DFT results

conversion of adsorbed CH3CH and adsorbed oxygen into adsorbed CH2CH and adsorbed OH on Ir(211); RPBE//rev-vdW-DF2 (remark: not checked against measurements); ΔE_rxn (species adsorbed separately) -0.13 eV
bare copper(111), reaction [C6H5S]* + HfCp(NMe2)3 → NMe2* + [C6H5S]Hf(C5H5)(NMe2)2 (HfCp(NMe2)3 = (cyclopentadienyl)tris(dimethylamido)hafnium) at a full inhibitor layer of benzenethiol (bound by PhSH → C6H5S* + ½ H2; 5.4 per nm²), less one molecule per cell,, surface cell area 1.48 nm²; optB88-vdW//r²SCAN+rVV10 (remark: not checked against measurements; a surface atom is drawn up, over an unknown barrier; the separated products may be too high); reaction energy between isolated reactants and isolated products 2.52 eV
bare Ru(0001), reaction Hf(NMe2)4 → Hf(NMe2)3* + NMe2* (Hf(NMe2)4 = tetrakis(dimethylamido)hafnium) at a full inhibitor layer of acetylacetone (enol) (bound by Hacac → C5H7O2* + ½ H2; 2.5 per nm²), 1.57 nm² cell; rev-vdW-DF2//r²SCAN+rVV10 (remark: not checked against measurements; other bonds change too; the inhibitors move aside, over an unknown barrier); energy of the adsorbed products relative to the separated reactants -0.95 eV
the reaction CH3CHC* → CH2CHC* + H* on Mo(110); optB88-vdW//rev-vdW-DF2 (remark: not checked against measurements); ΔE_rxn (species adsorbed separately) -0.50 eV
β-Si3N4(0001) with 6.0 NH2 and 6.0 NH per nm², reaction N-H* + N-Hf(NH2)3* → (N)2Hf(NH2)2* + NH3 (condensation; following N-H* + HfCl4 → N-HfCl3* + HCl and then N-HfCl3* + NH3 → N-HfCl2(NH2)* + HCl and then N-HfCl2(NH2)* + NH3 → N-HfCl(NH2)2* + HCl and then N-HfCl(NH2)2* + NH3 → N-Hf(NH2)3* + HCl; the grafted Hf is bonded to one N and two NH2 of the surface), 1.50 nm² cell; RPBE//r²SCAN+rVV10 (remark: not checked against measurements); reaction energy including product desorption -0.58 eV; reaction energy to the separated products at the best site found -0.62 eV; ΔE_rxn (adsorbed products, before desorption) -0.45 eV; energy needed to release the adsorbed product into the gas phase -0.14 eV
reaction SiH4* + Cl* → SiH3* + HCl* on Mo/Si-terminated tetragonal MoSi2(110); rev-vdW-DF2 (remark: not checked against measurements); ΔE_rxn (species adsorbed separately) 1.20 eV
surface reaction NH3_ads + F_ads → NH2_ads + HF_ads on Al-terminated Al3Ti(110); optB88-vdW//rev-vdW-DF2 (remark: not checked against measurements); ΔE_rxn (species adsorbed separately) 1.04 eV
bare tungsten(110), reaction HfCp(NMe2)3 → C11H22HfN3* + H* (by C-H scission; HfCp(NMe2)3 = (cyclopentadienyl)tris(dimethylamido)hafnium) at a full inhibitor layer of 3-hexyne (bound by hexyne → C6H9* + ½ H2; 3.4 per nm²), surface cell area 1.48 nm²; r²SCAN+rVV10 (remark: not checked against measurements; a product has no bond to the surface, and might desorb); energy of the adsorbed products relative to the separated reactants 0.31 eV
reaction Ni(CH2CHCH)(Cp)* → Ni(Cp)* + CH2CHCH* on Ni/Si-terminated NiSi(111); rev-vdW-DF2 (remark: this method puts whole depositions too far uphill); ΔE_rxn (species adsorbed separately) -0.68 eV
anatase TiO2(001) surface hydroxylated with 4.7 singly coordinated (terminal) OH per nm², reaction O-H* + Hf(NMe2)4 → O-Hf(NMe2)3* + HNMe2 (first ligand exchange), 1.28 nm² supercell; HSE06-D3(BJ)//r²SCAN+rVV10 (remark: not checked against measurements); energy of the separated products relative to the separated reactants -1.88 eV; reaction energy excluding product desorption (separated reactants to adsorbed products) -2.35 eV; energy needed to release the adsorbed product into the gas phase 0.46 eV
Si(001) 2×1 surface, H-terminated away from the reaction site, with one Sb atom in the nearest top-layer site of the same kind not bonded to the reaction site, reaction Cl* + H* → HCl(g) (recombinative desorption) at the two atoms of one dimer (Si-Cl and Si-H), bare Sb (no H), cell area 2.36 nm²; HSE06-D3(BJ)//r²SCAN+rVV10 (remark: not checked against measurements); reaction energy including product desorption 3.03 eV; ΔE_rxn (adsorbed products, before desorption) 2.68 eV; energy needed to release the adsorbed product into the gas phase 0.34 eV
amorphous Ta2O5 with 4.7 OH per 100 Å² of surface, reaction [C4H9S]* + Hf(NMe2)4 → NMe2* + [C4H9S]Hf(NMe2)3 (Hf(NMe2)4 = tetrakis(dimethylamido)hafnium) at a full inhibitor layer of butanethiol (bound by BuSH + OH* → C4H9S* + H2O; 3.1 per nm²), less one molecule per cell,, surface cell area 1.27 nm²; r²SCAN+rVV10 (remark: not checked against measurements; one patch of a glass that a learned potential made; the slab has a lower form); energy of the adsorbed products relative to the separated reactants -1.46 eV; reaction energy between isolated reactants and isolated products -0.27 eV
CHC(C)OH* → CHC(C)O* + H* on Rh(211); optB88-vdW//rev-vdW-DF2 (remark: not checked against measurements); ΔE_rxn (species adsorbed separately) 0.15 eV
amorphous SiO2 with 4.1 OH per 100 Å² of surface, reaction O-H* + HfCp(NMe2)3 → O-Hf(C5H5)(NMe2)2* + HNMe2 (HfCp(NMe2)3 = (cyclopentadienyl)tris(dimethylamido)hafnium), surface cell area 1.45 nm²; r²SCAN+rVV10 (remark: not checked against measurements; one patch of a glass that a learned potential made; the slab has a lower form); energy of the adsorbed products relative to the separated reactants -1.98 eV; reaction energy between isolated reactants and isolated products -1.74 eV; energy cost of desorbing the volatile by-product 0.24 eV
amorphous Al2O3 with 7.2 OH per nm², reaction O-H* + MoOCl4 → O-MoOCl3* + HCl at a full inhibitor layer of acetylacetone (enol) (bound by Hacac + OH* → C5H7O2* + H2O; 3.6 per nm²), less one molecule per cell,, 1.11 nm² cell; rev-vdW-DF2//r²SCAN+rVV10 (remark: not checked against measurements; one patch of a glass that a learned potential made; the slab has a lower form); energy of the adsorbed products relative to the separated reactants -0.74 eV; reaction energy between isolated reactants and isolated products -0.47 eV
dissociation of adsorbed CH3C(CH)O into adsorbed CH3CCH and O on the N/Ti-terminated TiN(100) surface; r²SCAN+rVV10//rev-vdW-DF2 (remark: not checked against measurements); ΔE_rxn (species adsorbed separately) 1.10 eV
surface step AlH(N(CH3)2)* → AlH* + N(CH3)2* on the Al/Rh-terminated RhAl(110) surface; RPBE//rev-vdW-DF2 (remark: this method puts whole depositions too far uphill); ΔE_rxn (species adsorbed separately) 1.23 eV
the reaction HfNBr* → HfN* + Br* on Hf/N-terminated HfN(100); optB88-vdW//rev-vdW-DF2 (remark: this method puts whole depositions too far uphill; the program warned about an electronic state); ΔE_rxn (species adsorbed separately) 0.34 eV
cleavage of adsorbed SiBr2I2 into adsorbed SiBrI2 and one Br adatom on the Si-terminated (021) face of TiSi2 in the C49 structure (lattice constants ordered a < c < b); RPBE//rev-vdW-DF2 (remark: not checked against measurements; the surface itself rearranges; an adsorbate has partly split); ΔE_rxn (species adsorbed separately) -0.71 eV
reaction Al(C2H5)2(acac)* → Al(C2H5)2* + acac* on Al-terminated RuAl(100), acac: acetylacetonate; r²SCAN+rVV10//rev-vdW-DF2 (remark: this method puts whole depositions too far uphill); ΔE_rxn (species adsorbed separately) 1.78 eV
Cu2O(100) with 5.6 bridging OH per nm² (a model of copper's native oxide), reaction Ru(EtCp)(dmpd) → C14H19Ru* + H* (by C-H scission; Ru(EtCp)(dmpd) = (2,4-dimethylpentadienyl)(ethylcyclopentadienyl)ruthenium), 1.43 nm² cell; rev-vdW-DF2//r²SCAN+rVV10 (remark: not checked against measurements); energy of the adsorbed products relative to the separated reactants 0.21 eV
the reaction CN* → C* + N* on Si-terminated NiSi2(111); RPBE//rev-vdW-DF2 (remark: not checked against measurements); ΔE_rxn (species adsorbed separately) 2.20 eV
HCN* → CN* + H* on the Si-terminated Mo3Si(110) surface; r²SCAN+rVV10//rev-vdW-DF2 (remark: not checked against measurements); ΔE_rxn (species adsorbed separately) 0.73 eV
MoO(NH2)Cl2_ads → MoOCl2_ads + NH2_ads on Mo2N(001) (β phase, Mo/N surface termination); RPBE//rev-vdW-DF2 (remark: this method puts whole depositions too far uphill); ΔE_rxn (species adsorbed separately) 0.82 eV